DFT results

- gas-phase reaction Sn(NMe2)2 → SnH(NMe2) + MeN=CH2: PBE0-D3(BJ) (remark: not checked against measurements) single-step barrier height in enthalpy at 298 K 138.2 kJ/mol, activation entropy ΔS‡ at T = 298 K and p = 1 bar for a single step 7 J/(mol K)
- single gas-phase pair of neutral Ne and P atoms, lowest electronic state found, head-on collision, by centre-of-mass energy: scalar-relativistic Hartree-Fock (remark: not checked against measurements) turning-point distance for a collision energy of 1000 eV 0.350 Å, turning-point distance for a collision energy of 3000 eV 0.2148 Å
- the reaction SiCl(CH3)3* → Si(CH3)3* + Cl* on Ru(0001): rev-vdW-DF2 (remark: not checked against measurements) ΔE of reaction with adsorbates at infinite separation -1.23 eV
- dissociation of an isolated GeCl(OH)2 molecule into Ge(OH)2 and Cl⁻ upon capture of a free electron: r2SCAN-D4//ωB97X-D3(BJ) (remark: not checked against measurements) thermodynamic threshold energy at 0 K -1.50 eV